Q: What does TASK give for an I-for-Te substitution (site 3 of 5) in a sheet of Ga<sub>4</sub>In<sub>2</sub>Te<sub>5</sub>Se (1/15 substitution)?
A: The calculated widest band gap in the vicinity of the Fermi level is 2.038 eV and the calculated energy separation between the highest filled and lowest empty states is 0.000 eV.